DFT results

crystal, symmetry, functional, average volume per atom [Å3/atom]
SrScS2, #166, DFT-PBEsol, 21.0